Computed values

Crystal & Symmetry & Theory & Result \\
\hline
Sr2TbPaO6 & P21/c & r2SCAN meta-GGA & Pa–O nearest-neighbor distance 2.18 Å; Tb–O nearest-neighbor distance 2.28 Å; Sr–O nearest-neighbor distance 2.50 Å \\
W2RhB2 & Immm & r2SCAN meta-GGA & absorption cross section per particle volume (C$_{abs}$/V) for a small sphere immersed in water, 400 to 700 nm 11 μm²/μm³; absorption cross section per particle volume (C$_{abs}$/V) for a small sphere immersed in water, 700 to 1350 nm 3.8 μm²/μm³ \\
Pd2CuSn & Pmmn & r2SCAN meta-GGA & DOS(E$_F$) (with SOC) 0.39 per eV per atom \\
Ba$_3$Ce$_2$ThBi$_6$ & C2/m & HSE06 hybrid DFT & max abs(m) in Ce atomic spheres 0.98 μB \\